Computed values

## NiCuSn2 [Pmma], Li substituting for Ni, 1 in 8
LDA results
remark: doubtful: it includes the strain energy of another functional's geometry
substitutional energy: -0.14 eV

## Nb₂WCN₂ [P-6m2], phosphorus substitutional on nitrogen (P_N), 1/8 substitution
r2SCAN-L results
remark: doubtful: it includes the strain energy of another functional's geometry
substitutional energy: 2.10 eV

## wurtzite MgSe [P6₃mc], silver substitutional on magnesium (Ag_Mg), 1/24 substitution
PBEsol+D3(BJ) results
remark: doubtful: it includes the strain energy of another functional's geometry
substitutional energy: 3.67 eV

## K₂Te₃ (potassium telluride) [Pnma], sodium substitutional on potassium (Na_K), 1/24 substitution
r2SCAN+rVV10 results
remark: doubtful: it includes the strain energy of another functional's geometry
substitutional energy: 0.54 eV